{"compound": "α-AlF3(01-12) with one added AlF3 unit", "system": "reaction Al* + F* + CH4(g) → Al(CH3)* + HF(g) at the added Al atom (originally bonded to 5 F), 1.92 nm² cell", "method": "RPBE//r2SCAN+rVV10", "remark": "not checked against measurements", "reaction energy of the ligand's uptake [eV]": 1.71}
{"compound": "ScF3(100) surface at its five-coordinated site", "system": "reaction Sc* + F* + Al(CH3)3(g) → Sc(CH3)* + AlF(CH3)2(g) at a top Sc atom (originally bonded to 5 F), 1.62 nm² supercell", "method": "ωB97M-V//r2SCAN+rVV10", "remark": "not checked against measurements; a state may be metastable", "reaction energy of the ligand's uptake [eV]": 0.73}
{"compound": "(100) HfF4", "system": "reaction Hf* + F* + iPrOH(g) → Hf(OiPr)* + HF(g) at a top Hf atom (originally bonded to 6 F), 1.52 nm² supercell", "method": "rev-vdW-DF2//r2SCAN+rVV10", "remark": "not checked against measurements", "reaction energy of the ligand's uptake [eV]": -0.15}
{"compound": "fluorinated α-Al2O3(0001), with 15.3 F per nm²", "system": "reaction Al* + F* + Al(CH3)3(g) → Al(CH3)* + AlF(CH3)2(g) at a top Al atom (originally bonded to 3 O and 3 F), 1.37 nm² cell", "method": "HSE06-D3(BJ)//r2SCAN+rVV10", "remark": "not checked against measurements", "reaction energy of the ligand's uptake [eV]": 0.75}
{"compound": "beta-ZrF4 (100)", "system": "reaction Zr(Me2amd)* + F* + H(Me2amd)(g) → Zr(Me2amd)2* + HF(g) (Me2amd = N,N'-dimethylacetamidinate) at a top Zr atom (originally bonded to 6 F), 1.54 nm² supercell", "method": "RPBE//r2SCAN+rVV10", "remark": "not checked against measurements; a state may be metastable", "reaction energy of the ligand's uptake [eV]": 2.12}
{"compound": "surface-fluorinated monoclinic ZrO2(-111) (F coverage: 18.0 atoms/nm²)", "system": "reaction ZrCl3* + F* + HCl(g) → ZrCl4* + HF(g) at a top Zr atom (originally bonded to already come out onto the surface, 6.4 Å from its site, and has 6 F), on a reconstructed surface, cell area 1.33 nm²", "method": "RPBE//r2SCAN+rVV10", "remark": "not checked against measurements; a state may be metastable; the surface has many rebuilt forms, and lower ones may exist; the surface is metastable, as it has a lower form", "reaction energy of the ligand's uptake [eV]": 0.83}
{"compound": "GaF3(01-12) plus one GaF3 unit", "system": "reaction Ga* + F* + Hacac(g) → Ga(acac)* + HF(g) at the added Ga atom (originally bonded to 6 F), 2.01 nm² supercell", "method": "RPBE//r2SCAN+rVV10", "remark": "not checked against measurements", "reaction energy of the ligand's uptake [eV]": 0.47}
{"compound": "chlorinated monoclinic HfO2(-111) surface at a Cl coverage of 9.2 nm⁻²", "system": "reaction Hf* + CH3CN(g) → Hf(CH3CN)* at a top Hf atom (originally bonded to 4 O and 3 Cl), 1.31 nm² supercell", "method": "r2SCAN+rVV10", "remark": "not checked against measurements; includes the strain of a crowded layer; may include a rearrangement of the surface", "reaction energy of the ligand's uptake [eV]": -1.33}
{"compound": "fluorinated β-Ga2O3(010), with 11.6 F per nm²", "system": "reaction Ga(CH3)* + F* + CH4(g) → Ga(CH3)2* + HF(g) at a top Ga atom (originally bonded to 3 F and 2 O), 1.37 nm² cell", "method": "r2SCAN+rVV10", "remark": "not checked against measurements; a state may be metastable; the surface is metastable, as it has a lower form", "reaction energy of the ligand's uptake [eV]": 2.32}
{"compound": "β-ZrF4(-111)", "system": "reaction Zr(CH3)3* + F* + CH4(g) → Zr(CH3)4* + HF(g) at a top Zr atom (originally bonded to 6 F), 1.80 nm² cell", "method": "HSE06-D3(BJ)//r2SCAN+rVV10", "remark": "not checked against measurements", "reaction energy of the ligand's uptake [eV]": 3.55}